kesterite-type CZSiS, temperature: 600, bands: hse06, doping: 21 by Boltzmann transport with scattering in proportion to the density of states (r2SCAN's bands fitted to HSE06's, with spin-orbit coupling) → Seebeck coefficient α with DOS-proportional scattering at a p-type doping level of 10²¹ cm⁻³ and 600 K 129 μV K⁻¹